First-principles data

[HSE06 hybrid DFT] VCu (#123), at the lattice parameters of VPt: DOS within ~0.2 eV of E_F = 0.735 states/eV per atom, mean Fermi velocity ⟨v_F⟩ = 4.448 10⁵ m/s
[DFT (PBEsol)] Pd2In3 (#164), (0001) in-plane biaxial strain of -2.4%, no out-of-plane cell relaxation (remark: doubtful: the k-mesh, or the interpolation on it, may be too coarse): strain energy = 17.98 meV per atom, mean in-plane stress σ_∥ (positive = tensile) = -6.702 GPa
[DFT (PBEsol)] SrHfCu4Al2 (#187), at the lattice parameters of CaHfCu4Al2: phonon resistivity ρ_ph perpendicular to c at room temperature = 18.86 uOhm cm, phonon-limited resistivity along the c axis at room temperature = 95.55 uOhm cm, electron-phonon mass enhancement parameter λ = 0.315, electron MFP at room temperature = 6.608 nm
[HSE06 hybrid DFT] Rh4As4SO3 (#8): computed minimum direct band gap = 1.352 eV
[r²SCAN+D4] Lu3CuO6 (P-1), +3% uniaxial strain along [100]: computed minimum direct band gap = 1.161 eV
[LAK] MoCu2Au2 (#164), at the lattice parameters of MoPd2Au2: DOS within ~0.2 eV of E_F = 0.501 states/eV per atom
[HSEsol] LiRbKSb (#216) (remark: doubtful): harmonic mean of the directional hole effective masses = 1.578 m₀
[HSE06 hybrid DFT] CuSbTe (Pnma): formation energy from the elements = -0.15 eV atom⁻¹